{"formula": "Cu₂HfTe₃", "sg": "#12", "case": "electrons", "xc": "HSE06+SOC", "max. power factor/τ (T = 300 K) [×10¹⁰ W/(m K² s)]": 7.6, "max. power factor/τ (T = 600 K) [×10¹⁰ W/(m K² s)]": 19, "max. power factor/τ (T = 900 K) [×10¹⁰ W/(m K² s)]": 28}
{"formula": "LaCO", "sg": "#12", "case": "electrons", "xc": "r²SCAN+SOC", "max. power factor/τ (T = 300 K) [×10¹⁰ W/(m K² s)]": 14, "max. power factor/τ (T = 600 K) [×10¹⁰ W/(m K² s)]": 28, "max. power factor/τ (T = 900 K) [×10¹⁰ W/(m K² s)]": 41}